Calculations on the CaZnF4 (001)/ZnGa2S4 (100) interface with r2SCAN+rVV10 with HSE06 band edges yield a hole barrier from CaZnF4 into ZnGa2S4 of -3.48 eV and an electron barrier from ZnGa2S4 into CaZnF4 of 0.78 eV.
Calculations on Fm-3m Mg2Ge(110) on F-43m BP(110) with r2SCAN+rVV10 with HSE06 band edges yield a hole barrier from Mg2Ge into BP of 0.70 eV and an electron barrier from BP into Mg2Ge of -0.83 eV.
Calculations on the PtGeSe (010)/cubic SrZrO3 (100) interface with r2SCAN+rVV10 with HSE06 band edges yield a hole barrier from PtGeSe into SrZrO3 of 0.11 eV and an electron barrier from SrZrO3 into PtGeSe of -3.84 eV.
Calculations on the ZnSnP2 (110)/CdSiAs2 (110) interface with HSE06 (remark: not checked against measurements) yield a hole barrier from ZnSnP2 into CdSiAs2 of -0.14 eV and an electron barrier from CdSiAs2 into ZnSnP2 of 0.11 eV.
Calculations on the ZnSnSb2 (110)/HgCdTe2 (112) [zincblende (110)] interface, lattice match 4 with r2SCAN+rVV10 with HSE06 band edges (remark: not checked against measurements) yield a hole barrier from ZnSnSb2 into HgCdTe2 of 0.41 eV and an electron barrier from HgCdTe2 into ZnSnSb2 of 0.34 eV.
With r2SCAN+rVV10 with HSE06 band edges, we obtain for the cubic GeTe (110)/AlF3 (10-14) interface a hole barrier from GeTe into AlF3 of 7.81 eV and an electron barrier from AlF3 into GeTe of -2.65 eV.
Calculations on P63/mmc WS2(0001) on Fm-3m LiI(111) with r2SCAN+rVV10 with HSE06 band edges yield a hole barrier from WS2 into LiI of -0.11 eV and an electron barrier from LiI into WS2 of -3.57 eV.
Calculations on the AgAlSe2 (103)/CuInSe2 (103) interface, lattice match 2 with r2SCAN+rVV10 with dielectric-dependent hybrid r2SCAN band edges (remark: not checked against measurements) yield a hole barrier from AgAlSe2 into CuInSe2 of -0.90 eV and an electron barrier from CuInSe2 into AgAlSe2 of 1.10 eV.
With r2SCAN+rVV10 with HSE06 band edges, we obtain for the ThNiSn (110)/ScAuSn (110) interface a hole barrier from ThNiSn into ScAuSn of -0.58 eV and an electron barrier from ScAuSn into ThNiSn of -0.50 eV.
Calculations on the SrS (100)/MoO3 (100) interface with r2SCAN+rVV10 with HSE06 band edges yield a hole barrier from SrS into MoO3 of 2.68 eV and an electron barrier from MoO3 into SrS of 2.90 eV.
With r2SCAN+rVV10 with HSE06 band edges, we obtain for the Pb2ZrTiO6 (100) [perovskite (110)]/InBr (110) interface a hole barrier from Pb2ZrTiO6 into InBr of -2.43 eV.
With r2SCAN+rVV10 with HSE06 band edges, we obtain for the TaON (100)/CaZn2As2 (0001) interface a hole barrier from TaON into CaZn2As2 of -2.93 eV and an electron barrier from CaZn2As2 into TaON of -1.07 eV.